Calculated properties

formula  symmetry  system  theory  remark  result
4H-SiC  P63mc  Ga on Si's site next to N on C's site, in its lowest form at each charge  r²SCAN  not checked against measurements  minimum principal component of the elastic dipole tensor for q = 0 (positive = expansive) 1.9 eV; intermediate eigenvalue of the elastic dipole tensor in charge state 0 (positive for lattice expansion) 1.9 eV; largest eigenvalue of the defect force-dipole tensor at charge 0 (positive when the defect expands the lattice) 2.2 eV
zircon-type hafnium orthosilicate  -  zirconium interstitial migration, path: the lowest for long-range travel along one line, charge +2  HSE  not checked against measurements  migration barrier 0.25 eV; migration volume ΔV_m = ∂E_m/∂P 1.1 Å3; slope of migration energy vs. tensile biaxial strain in the (001) plane 17 meV/%; minimum strain derivative of the migration barrier over orientations, uniaxial stress along [100] (tensile strain positive) -60 meV/%; upper limit over orientations of the slope of hopping barrier versus tensile strain, uniaxial loading along [100] 76 meV/%
cadmium telluride (CdTe)  F-43m, No. 216  sheared along [110] on (001), cell otherwise free to relax  r²SCAN  -  length of the most stretched Cd–Te bond at 0% shear strain 2.838 Å; length of the most stretched Cd–Te bond at 1.4% shear strain 2.842 Å; length of the most stretched Cd–Te bond at 3.5% shear strain 2.847 Å; length of the most stretched Cd–Te bond at 7% shear strain 2.859 Å; length of the most stretched Cd–Te bond at 10.5% shear strain 2.873 Å; length of the most stretched Cd–Te bond at 14% shear strain 2.888 Å
gaseous AlCl(SMe)  -  name: chloro(methanethiolato)aluminium  binary-encounter-Bethe (BEB) theory on G0W0 levels//ωB97X-D3(BJ)  not checked against measurements  electron-impact total ionization cross section (TICS) at 10 eV 0.297 Å²; electron-impact total ionization cross section (TICS) at 12 eV 1.11 Å²; electron-impact total ionization cross section (TICS) at 15 eV 3.14 Å²; electron-impact total ionization cross section (TICS) at 20 eV 6.62 Å²; electron-impact total ionization cross section (TICS) at 30 eV 10.9 Å²; electron-impact total ionization cross section (TICS) at 50 eV 13.7 Å²
Ni/Si-terminated NiSi(010) with C at the transition state for inward diffusion  -  b < a < c, 1.7×10¹⁴ C atoms/cm², between the most stable surface site and the most stable subsurface site ≤ 2.15 Å deep  rev-vdW-DF2  the saddle leads to a state with a displaced host atom  vertical position of C above the clean surface's outermost atoms -0.11 Å; nearest C–Si separation 1.84 Å; nearest C–Ni separation 1.90 Å; QTAIM charge of C -1.18 e
zinc blende AlN with In on 4.17% of the cation sites and La on 4.17% of the cation sites  -  stress-free, one quasi-random Al44In2La2N48 cell  r2SCAN+rVV10  -  volume per cation site 21.86 Å3
reaction 5 Ti(CH3CH(CH3)O)4(g) + 3 SiH3CH3(g) → Ti5Si3(s) + 20 CH3C(CH3)O(g) + 3/2 C2H4(g) + 16 H2(g)  -  -  optB88-vdW//rev-vdW-DF2  this method missed its lab check, putting depositions too far uphill  electronic contribution to the reaction energy 33.69 eV; reaction free energy at 200 °C with each gas at 1 bar 8.72 eV; reaction free energy at 300 °C with each gas at 1 bar 4.35 eV; reaction free energy at 400 °C with each gas at 1 bar -0.04 eV
aqueous [Cd(H2PO4)2(H2O)4]  -  octahedral, singlet, ligand bound by 2 phosphoryl O, protonated at phosphoryl O ×4; ligand, in any protonation state: phosphate  ωB97M-V/SMD//B3LYP-D4 with no outer waters  -  minimum Cd–O(phosphoryl) Wiberg bond order 0.10; maximum Wiberg bond index between Cd and ligand phosphoryl O 0.12; minimum cadmium–water Wiberg bond index 0.10; maximum Cd–OH₂ Wiberg bond index 0.12